First-principles data

[r2SCAN on r2SCAN+rVV10 geometries] monoclinic HfO₂(-111) hydroxylated to 2.3 bridged and 2.3 terminal OH groups/nm², intact adsorbed MeSH, surface coverage 0.76 nm⁻²: shift of the vacuum level by the adsorbate (relative to the adsorbate-free surface) = -0.27 eV
[r2SCAN on r2SCAN+rVV10 geometries] hydroxylated α-cristobalite SiO₂(101) (single silanols, 4.9 OH/nm²), adsorbed product of the step O-SiH2(NEt2)* → O-SiH2(NHEt)* + CH2=CH2 (earlier: SiH2(NEt2)2 binds at O-H and loses NEt2 as HNEt2), surface coverage 0.61 nm⁻² (remark: the product may have lower forms): shift of the vacuum level by the adsorbate (relative to the adsorbate-free surface) = -0.37 eV
[r2SCAN on r2SCAN+rVV10 geometries] hydroxylated α-Al₂O₃(0001) termination with 15.3 μ-OH/nm², intact adsorbed PF5, surface coverage 0.73 nm⁻² (remark: at best metastable, as a reacted form is lower; a bond of the surface opens): shift of the vacuum level by the adsorbate (relative to the adsorbate-free surface) = 1.26 eV
[r2SCAN on r2SCAN+rVV10 geometries] bare amorphous InGaZnO4, intact adsorbed AlMe2Cl, coverage 0.86 per nm² (remark: one small patch, and a learned potential made the glass; at best metastable, as a reacted form is lower): shift of the vacuum level by the adsorbate (relative to the adsorbate-free surface) = -0.15 eV